- trigonal Mg2InPSe2 (P3m1, No. 156): DD-r2SCANH with spin-orbit coupling calculated E_gap 2.60 eV
- rhombohedral silicon carbide (SiC) (R-3, No. 148): DFT-r2SCAN density 2.33 g cm⁻³, energy relative to competing phases 423 meV/atom, E_coh per atom 6.02 eV per atom [experiment: SiC (6H, P63mc): density 3.21 g/cm³ (calculated from cell, X-ray); SiC (phase not stated): cohesive energy 283 kcal/mol (heat of vaporization)]
- tetragonal Be7C2N2 (P-4m2, No. 115): DFT-HSE06 ΔH_f -0.60 eV per atom
- orthorhombic Fe2Ga3N5 (Cmc21, No. 36): DFT-r2SCAN ΔH_f -0.42 eV per atom